Computed values

We ran r²SCAN with HSE06 band edges on $\mathrm{Li_{Zn}}$ in Sr$_{2}$ZnMoO$_{6}$ in I4/m (optimal growth conditions for forming the defect) and found that its formation energy in the -1 charge state with the Fermi level at the valence band maximum is 1.84 eV.